crystal, space group, method, static dielectric constant
hafnium zirconium oxide (HfZr3O8), "P-42m, No. 111", r²SCAN, 64